Calculated properties

* MoWS3Se in P3m1, neutral Mo vacancy (next to 6 S), 36-atom cell, from the pure elements: r2SCAN+rVV10 (remark: doubtful: it includes the strain energy of another functional's geometry) defect formation energy 7.04 eV
* MoSeTe in P3m1, no. 156, free-standing 2D crystal, N = 3 layers: HSE06@PBE (remark: doubtful) electron affinity (EA) 4.08 eV
* Ti2SiGeO8 in Immm, neutral Ti vacancy, 36-atom cell: r2SCAN+rVV10 (remark: doubtful: the moment doesn't fit the electron count, so bands are partly filled on this k-mesh) net spin magnetisation per cell 3.637 Bohr magnetons, max. atomic spin moment m_s 0.621 Bohr magnetons
* GeSi5 in I-4m2, (100) surface, 3.9 Å film, hydrogen-capped: HSE06@PBE computed band gap E_g 2.87 eV
* Zr2CN in R-3m, no. 166, Se_N center, 1 in every 7 substituted: PBE density of states within about 0.4 eV of the Fermi energy 0.268 states/eV per atom
* Si2GeSn in R3m, no. 160, (11-20) surface plane, H-terminated 6.1 Å slab: LDA ionization potential 4.81 eV
* Bi2SeS2 in Pm, no. 6, free-standing 2D crystal, 1L: PBE+D3(BJ) computed minimum vertical band gap 1.416 eV
* Hf3TiS8 in P-3m1, no. 164, free-standing 2D crystal, N = 3 layers: r2SCAN ionization potential 6.49 eV
* BiSbSeTe2, neutral Te_Se center in a sheet, 35 atoms/cell: SCAN electron affinity (EA) 4.52 eV
* cotunnite-type BaCl2, (001) surface plane, 14.0 Å thin film: PBEsol+D3 ionization potential 6.80 eV
* alpha-quartz-type CO2, (0001) surface plane, 6.1 Å thin film: PBEsol electron affinity (EA) 4.20 eV
* rock-salt TiC in Fm-3m, (110) surface, 6.1 Å film: PBE mean nearest-neighbour distance 2.031 Å, slab thickness d between the centres of the outermost atoms 4.464 Å, minimum nearest-neighbour distance 2.009 Å
* Co, (110) surface slab, thickness of about 8 Å, with substitution of the outermost Co by Cu: PBE total magnetic moment per atom 1.08 Bohr magnetons per atom
* AlCu in P-6m2, no. 187, neutral V_Al center, 36-atom supercell, Cu-rich conditions: vdW-DF-C09 (remark: doubtful: it includes the strain energy of another functional's geometry) defect formation energy 0.62 eV
* Ni2GeSi in P21/m, (010) surface, 5.1 Å film: r2SCAN computed band gap E_g 0.00 eV
* Ga5As4Sb in Cm, no. 8, Ge_As center (site 2 of 4), 1 in every 12 substituted: PET-MAD-S 1.6 (machine-learned potential) substitution energy 1.00 eV